Crystal & Symmetry & System & Theory & Remark & Result \\
\hline
SnCuPF & #123 & Sn$_{\mathrm{Cu}}$ (q = 0) center, 32-atom supercell & GGA-PBEsol & - & density of states within about 0.4 eV of the Fermi level 0.215 states/eV per atom \\
SnSb2S2Te2 & R-3m & neutral Sb vacancy, 28-atom cell & GGA-PBEsol & - & density of states within about 0.4 eV of the Fermi level 0.372 states/eV per atom \\
La-Y compound LaY & #187 & - & TPSS & - & density of states within about 0.4 eV of the Fermi level 1.640 states/eV per atom \\
NbSSe & #6 & - & PBE+D3(BJ) & doubtful: it relaxed to a cell whose proportions differ from the given one's by over 8% & density of states within about 0.4 eV of the Fermi level 0.662 states/eV per atom \\
Pd$_{6}$GeSi$_{2}$ & #143 & - & AM05 & - & density of states within about 0.4 eV of the Fermi level 0.227 states/eV per atom \\
Nb-Al compound Nb$_{3}$Al$_{5}$ & #47 & V$_{\mathrm{Al}}$ (q = 0) center (site 1 of 4), 32-atom supercell & GGA-PBEsol & - & density of states within about 0.4 eV of the Fermi level 0.523 states/eV per atom \\
indium gallium aluminum selenide (In$_{2}$GaAlSe$_{6}$) & #146 & - & PBE+D4+SOC & doubtful & density of states within about 0.4 eV of the Fermi level 0.023 states/eV per atom \\
tungsten (W) & - & N$_{\mathrm{i}}$ (q = 0) center, 32-atom supercell & rev-vdW-DF2 & - & density of states within about 0.4 eV of the Fermi level 0.537 states/eV per atom \\
titanium carbide (Ti$_{8}$C$_{5}$) & #166 & - & GGA-PBEsol & - & density of states within about 0.4 eV of the Fermi level 0.504 states/eV per atom \\
Ge$_{2}$SbGaTe$_{5}$ & #156 & V$_{\mathrm{Te}}$ (q = 0) center (next to 3 Ga), 36-atom supercell & GGA-PBE & - & density of states within about 0.4 eV of the Fermi level 0.312 states/eV per atom \\
Fe3Sn & Fm-3m & neutral Fe vacancy (next to 4 Fe and 4 Sn), 32-atom cell & GGA-PBEsol & - & density of states within about 0.4 eV of the Fermi level 0.895 states/eV per atom; spin polarisation near the Fermi level -39.34 %; net spin moment of the cell 48.35 μB; largest spin moment on one atom 2.562 μB \\
mercury barium copper oxide (HgBa$_{2}$CuO$_{4}$) & #123 & - & r²SCAN & - & density of states within about 0.4 eV of the Fermi level 0.102 states/eV per atom \\
zinc-blende SnGe & - & - & revPBE & - & density of states within about 0.4 eV of the Fermi level 0.080 states/eV per atom \\
manganese cobalt antimonide (MnCoSb$_{6}$) & #12 & - & GGA-PBE & - & density of states within about 0.4 eV of the Fermi level 0.403 states/eV per atom; spin polarisation near the Fermi level -76.97 %; largest spin moment on one atom 2.564 μB \\
HfTi3Si3Ge & Pm & Mo substituting for Ti (site 3 of 3), 1 in 12 & r²SCAN & - & density of states within about 0.4 eV of the Fermi level 0.391 states/eV per atom \\
ditantalum silicide (Ta$_{2}$Si) & #72 & -1% biaxial strain in the (100) plane & r²SCAN & - & density of states within about 0.4 eV of the Fermi level 0.523 states/eV per atom \\
Ba-Hf-Ni-Al compound BaHfNi$_{4}$Al$_{6}$ & #191 & - & GGA-PBEsol & - & density of states within about 0.4 eV of the Fermi level 0.587 states/eV per atom \\
cadmium tin oxide (CdSn$_{5}$O$_{6}$) & #25 & V$_{\mathrm{Sn}}$ (q = 0) center (site 3 of 3), 24-atom supercell & rVV10 & - & density of states within about 0.4 eV of the Fermi level 0.210 states/eV per atom \\
Ge$_{3}$Si$_{2}$C & #156 & - & rSCAN & - & density of states within about 0.4 eV of the Fermi level 0.076 states/eV per atom \\
titanium tantalum silicide (TiTaSi$_{4}$) & #22 & Ti$_{\mathrm{Ta}}$ (q = 0) center, 36-atom supercell & GGA-PBE & - & density of states within about 0.4 eV of the Fermi level 0.274 states/eV per atom \\
molybdenum (Mo) & - & N$_{\mathrm{i}}$ (q = 0) center, 32-atom supercell & r²SCAN+rVV10 & - & density of states within about 0.4 eV of the Fermi level 0.645 states/eV per atom \\
SnSi$_{4}$C$_{3}$Ge$_{2}$ & #8 & - & r²SCAN+D3(BJ) & - & density of states within about 0.4 eV of the Fermi level 0.112 states/eV per atom \\
TaW2MoN4 & P-3m1 & - & r²SCAN & - & density of states within about 0.4 eV of the Fermi level 0.409 states/eV per atom \\
Ti4C3N & R-3m & neutral C vacancy (site 1 of 2), 32-atom cell & r²SCAN & - & density of states within about 0.4 eV of the Fermi level 0.254 states/eV per atom \\